Computed values

amorphous InGaZnO₄, Zn atom (bonded to 4 O; 3.03 Å from the defect) at an O vacancy holding two H (charge +2; as one H on metal and a hydroxyl; the missing O was bonded to 3 In and 1 Zn; nearest metals In at 2.0 Å, In at 2.3 Å, In at 2.4 Å, Zn at 2.4 Å and Zn at 3.0 Å) by HSE06 on r2SCAN geometries (remark: such values missed their lab check; a learned potential made the glass) -> ⁶⁷Zn NMR quadrupolar coupling parameter C_Q -15.8 MHz
clean Si(001)-2×1, with its top layer of Ge, reaction Te (adatom) + Ge (top layer) → Te (top layer) + Ge (adatom) (incorporation of an adatom), A_cell = 2.36 nm² by HSE06-D3(BJ)//r2SCAN+rVV10 (remark: its k-points omit Γ, so the gap may be too wide) -> calculated gap of the thin slab with its surface states (with Te as an adatom) 1.18 eV, highest occupied level of the slab (with Te as an adatom, relative to vacuum) -5.43 eV, lowest unoccupied level of the slab (with Te as an adatom, relative to vacuum) -4.26 eV
Ru(0001)-(2×2) with 0.25 ML of O in hcp sites, Al atom (bonded to 2 C and Cl, and to O of the surface) of intact adsorbed AlMe2Cl, surface concentration Γ = 0.99 nm⁻² by r2SCAN+rVV10 -> length of the Al–C bond 1.95 Å, length of the Al–Cl bond 2.34 Å, bond length between adsorbate Al and surface O 1.84 Å, z − z(top heavy atom of the adsorbate-free surface) 1.8 Å
SiHI₃* → SiI₃* + H* on the Si-terminated NiSi₂(111) surface by harmonic transition-state theory on r2SCAN+rVV10//rev-vdW-DF2 (remark: the same calculation in rev-vdW-DF2 missed its lab check on barriers) -> log10 k_f(200 °C) in s⁻¹ 7.6, log10 k_f(300 °C) in s⁻¹ 8.6, log10 k_f(400 °C) in s⁻¹ 9.2, common logarithm of the rate constant of the back reaction in s⁻¹ per site, at 300 °C and unit coverages -1.6, log₁₀ of the surface reaction probability per collision from the gas phase at 300 °C -3.2
low-cristobalite SiO₂(101) with 4.9 single silanol groups per square nanometre, reaction W(CO)6 → W(CO)5* + CO (neutral ligand's displacement), in-plane supercell area 1.63 nm² by rev-vdW-DF2//r2SCAN+rVV10 (remark: not checked against measurements) -> adsorption energy before reaction (negative if bound) -0.43 eV, ΔE_rxn from the separated reactants to the separated products 0.73 eV, E(adsorbed products) − E(separated reactants), before desorption 0.41 eV, desorption energy of the gaseous product 0.32 eV
fragmentation of gaseous YH₂(OH) into YH₂ and OH⁻ upon electron capture by CCSD(T)//ωB97X-D3(BJ) (remark: not checked against measurements) -> reaction threshold energy from thermochemistry at 0 K 3.94 eV
tetragonal P42/nmc HfO₂ with Gd substituting 6.25% of the cation sites and charge-compensating vacancies on 1.56% of the O sites, in-plane lattice fixed to the polar phase's (001) plane at -2% biaxial strain, most stable orientation of this phase, one Hf₃₀Gd₂O₆₃ special quasirandom structure by r2SCAN+rVV10 -> mass density ρ 10.649 g/cm^3, effective polar optical phonon frequency 213 cm^-1
the aqueous cleavage of the Ge-O bond of GeCl3-OGeH3 (a cluster model of GeO2) by F⁻, 3 further explicit waters, etchant at 1 mol/L, associative path by r2SCAN-D4/SMD//B3LYP-D4 (remark: this method missed its lab check; rough, as its top isn't a saddle) -> Gibbs free energy of activation ΔG‡ at 25 °C for the greatest climb from the reactants or any previously reached minimum 40.4 kJ/mol, log10 k (Eyring, per bond, k in s⁻¹, 25 °C, 1 M etchant) 5.7